Calculated properties

Within HSE, Al on La's site next to Sr on La's site in hexagonal La2O3 in P-3m1 (charge 0, spin 1/2, about C1 symmetry, nucleus: Sr with 6 O at 2.39 to 2.81 Å, part of the defect, 5.46 Å from the atom with the most spin) (remark: a lower, rearranged state exists; the isotropic part lacks core polarization) is found to have an isotropic ⁸⁷Sr hyperfine coupling a of 0.23 MHz and an axial ⁸⁷Sr hyperfine coupling b (A∥ = a + 2b) of -0.06 MHz.
A substitutional Sr impurity at the Hf site next to a substitutional Sr impurity at the Hf site in polar orthorhombic HfO$_{2}$ in Pca2$_{1}$, #29 (charge 0, spin 1, about C1 symmetry, nucleus: Sr with 8 O at 2.31 to 3.09 Å, part of the defect, 3.35 Å from the atom with the most spin) was studied in PBEsol on HSE06 geometries (remark: the electron may be partly the host's own; the isotropic part lacks core polarization), where its isotropic ⁸⁷Sr hyperfine coupling a equals 0.12 MHz and its axial ⁸⁷Sr hyperfine coupling b (A∥ = a + 2b) equals -0.04 MHz.
Within r²SCAN on HSE06 geometries, a substitutional Sr impurity at the Hf site next to a substitutional Sr impurity at the Hf site in HfZrO$_{4}$ in Pc, #7 (polar orthorhombic phase, Hf and Zr in alternate (001) planes, charge -1, spin 1/2, about C1 symmetry, nucleus: Sr with 8 O at 2.22 to 2.70 Å, part of the defect, 2.28 Å from the atom with the most spin) (remark: this charge is never the stable one; the isotropic part lacks core polarization) is found to have an isotropic ⁸⁷Sr hyperfine coupling a of -26.7 MHz and an axial ⁸⁷Sr hyperfine coupling b (A∥ = a + 2b) of -8.28 MHz.